Computed values

* PtAu in P-6m2, (0001) biaxial strain, ε∥ = +2.25%, ε⊥ = 0: revPBE lowest zone-centre optic mode frequency (negative when imaginary) 36.35 cm-1
* NbPtSe4 in P2/m: GFN1-xTB (tight binding) lowest zone-centre optic mode frequency (negative when imaginary) -109.2 cm-1
* 1T-PtS2 in P-3m1: DFT-LDA lowest zone-centre optic mode frequency (negative when imaginary) 296.7 cm-1
* InGaPSb in P3m1, on the lattice of InGaAsSb: DFT (PBEsol) electronic density of states near the Fermi level (within about 0.2 eV) 0.164 states/eV per atom, Fermi velocity averaged over the Fermi surface 3.377 10⁵ m/s